Computed values

Compound & Symmetry & Case & Method & Remark & Result \\
\hline
ordered W0.75Mo0.25S1.5Se0.5 & P3m1 & +3% uniaxial strain along [11-20] & MACE-MPA-0+D3(BJ) (machine-learned potential) & - & energy relative to the unstrained structure 11.13 meV/atom; axial stress under uniaxial loading (tensile positive) 6.223 GPa \\
ordered In0.25Ga0.75As0.5Sb0.5 & Pm & +3.38% shear strain between [001] and [010] & SevenNet-0 (machine-learned potential) & - & energy relative to the unstrained structure 1.815 meV/atom; shear stress σs 0.600 GPa \\
Al2AgCo & P4/mmm & -2.4% biaxial strain in the (001) plane & PET-OMat-S (machine-learned potential) & - & energy relative to the unstrained structure 4.402 meV/atom; avg. in-plane stress (+ = tension) -2.585 GPa \\
ordered Ge0.25Si0.75 & Imm2 & +1% biaxial strain in the (010) plane & SevenNet-0 (machine-learned potential) & - & energy relative to the unstrained structure 1.976 meV/atom; avg. in-plane stress (+ = tension) 1.456 GPa \\
PtSnS3Se & P3m1 & -0.8% biaxial strain in the (0001) plane & PBE+D3(BJ) & - & energy relative to the unstrained structure 1.527 meV/atom; avg. in-plane stress (+ = tension) -1.453 GPa \\
AlTi3 & P63/mmc & +3.6% shear strain between [0001] and [1-100] & DFT (LDA) & - & energy relative to the unstrained structure 3.823 meV/atom; shear stress σs 2.181 GPa \\
ordered Sn0.25Ge0.5Si0.25O2 & P2/m & +1% biaxial strain in the (001) plane, other dimensions held & rigid-ion Morse (force field) & - & energy relative to the unstrained structure 3.678 meV/atom; avg. in-plane stress (+ = tension) 5.915 GPa \\
MoTiS2Se2 & P3m1 & +1% uniaxial strain along [11-20] & PBE+D3(BJ) & - & energy relative to the unstrained structure 0.807 meV/atom; axial stress under uniaxial loading (tensile positive) 1.460 GPa \\
tetragonal BaO2 & - & -1.6% biaxial strain in the (100) plane & MACE-MPA-0 (machine-learned potential) & - & energy relative to the unstrained structure 4.375 meV/atom; avg. in-plane stress (+ = tension) -2.578 GPa \\
TaTi3Si4 & Pmmm & -1% uniaxial strain along [001] & PET-OMat-S (machine-learned potential) & - & energy relative to the unstrained structure 0.658 meV/atom; axial stress under uniaxial loading (tensile positive) -1.444 GPa \\
HgCdAsI & R3m & -3% biaxial strain in the (0001) plane & DFT (LDA) & - & energy relative to the unstrained structure 21.58 meV/atom; avg. in-plane stress (+ = tension) -3.812 GPa \\
NiO & R-3m & +1.8% shear strain between [1-100] and [0001] & CHGNet 0.3.0 (machine-learned potential) & - & energy relative to the unstrained structure 0.532 meV/atom; shear stress σs 1.174 GPa \\
TlAlF4 & P4/mmm & +3% uniaxial strain along [001] & DFT (LDA) & - & energy relative to the unstrained structure 3.037 meV/atom; axial stress under uniaxial loading (tensile positive) 2.444 GPa \\
Sn2S3Se & P3m1 & +1% biaxial strain in the (0001) plane & PET-MAD-S 1.6+D3(BJ) (machine-learned potential) & - & energy relative to the unstrained structure 2.134 meV/atom; avg. in-plane stress (+ = tension) 1.458 GPa \\
ordered Sn0.5Si2Ge1.5C & Cm & -1% uniaxial strain along [001] & PET-OMat-S (machine-learned potential) & - & energy relative to the unstrained structure 1.050 meV/atom; axial stress under uniaxial loading (tensile positive) -1.936 GPa \\
ordered SnZr0.5Ti0.5O3 & Pmm2 & -3% uniaxial strain along [010] & DFT-r2SCAN & - & energy relative to the unstrained structure 5.141 meV/atom; axial stress under uniaxial loading (tensile positive) -3.902 GPa \\
MoReS4 & - & sheet, +1.6% biaxial strain in its plane & CHGNet 0.3.0 (machine-learned potential) & - & energy relative to the unstrained structure 5.873 meV/atom; mean in-plane stress (σxx + σyy)/2 (negative in compression) 1.912 N/m \\
Ru3AuAlB7 & Pm & -1% biaxial strain in the (001) plane & DFT-PBEsol & doubtful & energy relative to the unstrained structure 1.360 meV/atom \\
modified spinel Mg2SiO4 & - & -1% uniaxial strain along [001] & rigid-ion Morse (force field) & - & energy relative to the unstrained structure 0.554 meV/atom; axial stress under uniaxial loading (tensile positive) -1.821 GPa \\
ordered Ta0.5Nb0.5As0.5P0.5 & Imm2 & -0.5% biaxial strain in the (100) plane & DFT-PBE & - & energy relative to the unstrained structure 0.857 meV/atom; avg. in-plane stress (+ = tension) -1.519 GPa \\
AlGaO3 & Cm & -1.5% biaxial strain in the (001) plane & DFT-PBEsol & - & energy relative to the unstrained structure 5.035 meV/atom; avg. in-plane stress (+ = tension) -5.082 GPa \\
ordered GeZr0.5Ti0.5O4 & P2 & -0.75% biaxial strain in the (001) plane & DFT-PBE & - & energy relative to the unstrained structure 1.041 meV/atom; avg. in-plane stress (+ = tension) -1.682 GPa \\
Mo3Hf2C5 & R-3m & +3% biaxial strain in the (0001) plane & PET-MAD-S 1.6 (machine-learned potential) & - & energy relative to the unstrained structure 32.69 meV/atom; avg. in-plane stress (+ = tension) 15.59 GPa \\
CaNa2NI & P4/mmm & +3% uniaxial strain along [100] & PBE+D2 & - & energy relative to the unstrained structure 3.350 meV/atom; axial stress under uniaxial loading (tensile positive) 1.679 GPa \\
AlTa3C2 MAX phase & - & -2.25% uniaxial strain along [0001], other dimensions held & SevenNet-l3i5 (machine-learned potential) & - & energy relative to the unstrained structure 6.393 meV/atom; axial stress under uniaxial loading (tensile positive) -6.851 GPa \\
39R-SiC & R3m & +4.5% biaxial strain in the (0001) plane & Tersoff (force field) & - & energy relative to the unstrained structure 70.44 meV/atom; avg. in-plane stress (+ = tension) 22.22 GPa \\
Fe2OSe & Cmmm & -1% biaxial strain in the (001) plane & PET-OMat-S (machine-learned potential) & - & energy relative to the unstrained structure 3.333 meV/atom; avg. in-plane stress (+ = tension) -3.249 GPa \\
rock-salt PbS & - & -0.75% biaxial strain in the (001) plane & optB86b-vdW & - & energy relative to the unstrained structure 1.639 meV/atom; avg. in-plane stress (+ = tension) -1.225 GPa \\
AlBN2 & P3m1 & -2% biaxial strain in the (0001) plane & PET-OMAD-S (machine-learned potential) & - & energy relative to the unstrained structure 12.62 meV/atom; avg. in-plane stress (+ = tension) -12.79 GPa \\
As2Se3 & C2/m & +2% uniaxial strain along [001], other dimensions held & CHGNet 0.3.0+D3(BJ) (machine-learned potential) & doubtful: it relaxed to a cell whose proportions differ from the given one's by over 8% & energy relative to the unstrained structure 9.811 meV/atom; axial stress under uniaxial loading (tensile positive) -0.281 GPa \\
IrCS4 & P21/c & -1.5% uniaxial strain along [100] & PET-MAD-S 1.6 (machine-learned potential) & - & energy relative to the unstrained structure 1.593 meV/atom; axial stress under uniaxial loading (tensile positive) -1.863 GPa \\
MnV3NbTa & R3m & -1% biaxial strain in the (0001) plane & PET-MAD-S 1.6 (machine-learned potential) & - & energy relative to the unstrained structure 2.577 meV/atom; avg. in-plane stress (+ = tension) -2.810 GPa \\